FeSc₂BaO₆ (space group R3̄, rhombohedral), sheared by +2.25% between the [0001] and [11̄00] axes
functional: DFT-LDA
density of states within about 0.2 eV of the Fermi level: 0.548 states/eV per atom
spin polarisation near the Fermi level: -100 %
largest spin moment on one atom: 1.700 μB

AlIn₆Sb₃As₄ (space group R3m, rhombohedral)
functional: HSE06 hybrid DFT
remark: doubtful: it includes the strain energy of another functional's geometry
formation energy: -0.06 eV per atom

ScLaMgO₄ (space group Aem2, orthorhombic)
functional: r2SCAN meta-GGA
volume: 12.6 Å³ per atom

GaInCu₂S₄ (space group I4̄2m, tetragonal), at a pressure of 3 GPa
functional: HSE06 hybrid DFT
calculated band gap: 1.62 eV

Mo₅Ta₃ (space group Imm2, orthorhombic), at a pressure of 2 GPa
functional: DFT (PBEsol)
density of states within about 0.2 eV of the Fermi level: 0.483 states/eV per atom

AuPd₂Nb (space group R3̄m, rhombohedral)
functional: PET-MAD-S 1.6 (machine-learned potential)
volume: 16.6 Å³ per atom

Zn₂MgSe₃ (space group P3̄m1, trigonal)
functional: MACE-MPA-0 (machine-learned potential)
elastic constant C44: 33.93 GPa
Poisson's ratio (Hill average): 0.276
longitudinal speed of sound in a polycrystal: 4.578 km/s
transverse speed of sound in a polycrystal: 2.548 km/s
elastic Debye temperature: 312.4 K

Na2GaH5 (space group P4/mmm), on the lattice of Na2AlH5
functional: HSE06 hybrid DFT
electron effective mass: 0.38 electron masses

TiZnCl₆ (space group R3̄, rhombohedral)
functional: PET-MAD-S 1.6 (machine-learned potential)
shear modulus (Hill average): 21.50 GPa
Young's modulus (Hill average): 52.99 GPa
elastic constant C11: 54.46 GPa
elastic constant C12: 12.68 GPa
elastic constant C13: 22.21 GPa
elastic constant C33: 84.11 GPa

C₂₃H₂₅NO₄ (space group P1̄, triclinic), at a pressure of 2 GPa
functional: rVV10
remark: doubtful: the cell isn't fully relaxed
lowest optical phonon at the zone centre (negative if imaginary): -26.43 cm⁻¹

TlLi₂AsS₄ (space group I4̄2m, tetragonal), under biaxial strain of +1.5% in the (100) plane, other dimensions fixed
functional: DFT (PBEsol)
onset of strong absorption (10 per μm): 2.638 eV
reflectance at 589 nm: 25.12 %
refractive index at 589 nm: 2.989
extinction coefficient at 589 nm: 0.234
refractive index at 193 nm: 1.642
extinction coefficient at 193 nm: 2.029

GaNiHf (space group P6̄2m, hexagonal), ε_biax = -1.5% in the (0001) plane
functional: MVS
density of states within about 0.2 eV of the Fermi level: 0.351 states/eV per atom

KPuCO5 (space group P63/mmc)
functional: mBEEF
magnetic moment: 0.38 μB per atom

KCNO (space group Pbcm)
functional: DFT (PBEsol)
volume: 16.0 Å³ per atom

Co3Pt2PdNi2 (space group Pmmm)
functional: DFT (PBEsol)
remark: doubtful: two programs disagree under PBEsol
extinction coefficient at 589 nm: 4.840

Co₃CrS₄ (space group P4̄3m, cubic)
functional: r2SCAN meta-GGA
remark: doubtful: the average over energy may be far from the value at the Fermi level itself, and can even change the other way
density of states within about 0.2 eV of the Fermi level: 0.818 states/eV per atom